DFT results

We ran r2SCAN on Sc2AlB2 (Cmmm) and found that its interband ε2 (3 eV) is 14 and its interband ε2 (5 eV) is 9.3.

When intermetallic Sr3Cu2Zn4 (P-6m2) is calculated with r2SCAN, the interband ε2 (3 eV) is 4.2 and the interband ε2 (5 eV) is 3.0.